Computed values

formula; symmetry; theory; lowest optical phonon at the zone centre (negative if imaginary) [cm⁻¹]
GaTa2Si; R3m, rhombohedral; DFT-PBEsol; 127.8